First-principles data

According to WC, B2NP (Pmc21) (remark: doubtful: it includes the strain energy of another functional's geometry) has an enthalpy of formation of -0.58 eV atom⁻¹. According to TM, orthorhombic Ca4BiTe2Br (Cccm, orthorhombic) (remark: doubtful: it includes the strain energy of another functional's geometry) has an enthalpy of formation of -1.52 eV atom⁻¹. At the DFT-LDA level, rhombohedral magnesium vanadium nitride (MgVN2) (R-3m, rhombohedral) (remark: doubtful: it includes the strain energy of another functional's geometry) shows an enthalpy of formation of -1.54 eV atom⁻¹. According to r2SCAN meta-GGA, monoclinic La-Zn-Ga compound LaZnGa3 (P21/m, monoclinic) has an enthalpy of formation of -0.47 eV atom⁻¹. According to PET-OMat-S (machine-learned potential), monoclinic Ru-Fe-Ir compound RuFeIr3 (C2/m, monoclinic) has an enthalpy of formation of -0.03 eV atom⁻¹. At the HSE06 hybrid DFT level, tetragonal Li2AgAsS4 (I-42m, tetragonal) shows an enthalpy of formation of -0.67 eV atom⁻¹. At the r2SCAN meta-GGA level, an atomically thin sheet of trigonal TiP2O6F2 (P-3, trigonal) (1-layer) (remark: doubtful: it includes the strain energy of another functional's geometry) shows an enthalpy of formation of -2.79 eV atom⁻¹. At the HSE06 hybrid DFT level, monoclinic Co-Ni-Ag-Cu compound Co6NiAgCu4 (Cm, monoclinic) shows an enthalpy of formation of 0.02 eV atom⁻¹. At the DFT (PBEsol) level, Pt3Te2 (R32) shows an enthalpy of formation of -0.23 eV atom⁻¹. At the HSE06 hybrid DFT level, tetragonal cadmium mercury zinc sulfide (Cd2HgZnS4) (I-42m, tetragonal) shows an enthalpy of formation of -0.65 eV atom⁻¹. At the DFT (PBEsol) level, orthorhombic Hf-Zr-Co-In compound Hf2Zr4CoIn2 (Amm2, orthorhombic) shows an enthalpy of formation of -0.27 eV atom⁻¹. According to optPBE-vdW, monoclinic tungsten gallium aluminum germanide (W3GaAl3Ge2) (C2, monoclinic) (remark: doubtful: it includes the strain energy of another functional's geometry) has an enthalpy of formation of -0.03 eV atom⁻¹.